1. diamond(111), with one H on each top C atom, recoil ejection of CH from the surface, 15.74 eV center-of-mass recoil of CH along the outward normal, with its C atom 1.10 Å below the highest atom and 3 C-C bonds to the substrate, cell area 0.88 nm², T = 0 K, one trajectory: r2SCAN molecular dynamics greatest force pulling the CH back 12.69 eV/Å, rise of the CH at the greatest force 0.710 Å, angle of its flight from the normal (as the CH comes clear) 3 degrees, kinetic energy of its lateral motion (as the CH comes clear) 0.00 eV, kinetic energy of its rotation and vibration (as the CH comes clear) 0.04 eV, kinetic energy of the slab (as the CH comes clear) 2.39 eV